Calculated properties

Crystal & Space group & Case & Theory & Remark & Result \\
\hline
ordered HfS₁.₅Se₀.₅ & P2₁/m & freestanding sheet, 3 layers & rVV10 & - & ionization potential 6.12 eV \\
(112̄0) Ag₆Cu surface & R3̄ & 3.7 Å film & DFT (LDA) & - & work function 4.65 eV \\
Hf₂RuSi₂ & C2/m & - & HISS & - & density of states within about 0.2 eV of the Fermi level 0.241 states/eV per atom \\
wolframite-type ScNbO₄ & - & tellurium atom occupying a niobium lattice site, 1 in 4 & hybrid DFT (HSE06) & - & lattice constant a 4.804 Å; lattice constant b 5.700 Å; lattice constant c 5.132 Å; mean distance from the doped site to its 6 nearest neighbours 2.039 Å; change in volume per atom 1.293 % \\
Y₂Sn₃Sb & I4₁/amd & neutral tin monovacancy (12-fold site), 24-atom cell & DFT (LDA) & - & density of states within about 0.4 eV of the Fermi level 0.499 states/eV per atom \\
Al5P4As & Cm & neutral P vacancy (site 3 of 4), 50-atom cell, from the pure elements & hybrid DFT (HSE06) & - & defect formation energy 4.85 eV \\
TaB₂ & P3̄m1 & aluminum atom occupying a tantalum lattice site, 1 in 18 & hybrid DFT (HSE06) & doubtful: it includes the strain energy of another functional's geometry & substitution energy 2.15 eV \\
Hf₂ZrNbN₄ & Pmm2 & neutral nitrogen monovacancy (site 4 of 4), 32-atom cell & r2SCAN+SOC & - & density of states within about 0.4 eV of the Fermi level 0.346 states/eV per atom \\
antiperovskite Sr₃SnO & - & silicon atom occupying a tin lattice site, 1 in 7 & hybrid DFT (HSE06) & - & calculated gap between filled and empty levels 0.192 eV \\
Mg₅NbO₆ & C2/m & - & SevenNet-0 (machine-learned potential) & - & energy of formation -2.36 eV per atom \\
B2 IrAl & Pm-3m & Sc substituting for Ir, 1 in 16 & DFT-PBEsol & - & substitution energy 1.76 eV \\
YAgIn₅ & P4/mmm & copper atom occupying a silver lattice site, 1 in 4 & vdW-DF & - & density of states within about 0.4 eV of the Fermi level 0.423 states/eV per atom \\
Al2NP & Pmc21 & (110) surface, 6.0 Å film & DFT (LDA) & doubtful: it includes the strain energy of another functional's geometry & surface energy 1.04 J/m² \\
WC-type NbN & P-6m2 & Au substituting for Nb, 1 in 27 & DFT (r2SCAN) & doubtful: the average over energy may be far from the value at the Fermi level itself, and can even change the other way & density of states within about 0.4 eV of the Fermi level 0.117 states/eV per atom \\
ScGa₁₁Ge₆O₃₀ & P1 & - & OFR2 & doubtful: it includes the strain energy of another functional's geometry & energy of formation -1.90 eV per atom \\
Sc₃RuCoGa₄ & P3 & neutral cobalt self-interstitial, 27-atom cell, from the pure elements & BEEF-vdW & doubtful: it includes the strain energy of another functional's geometry & defect formation energy 1.87 eV \\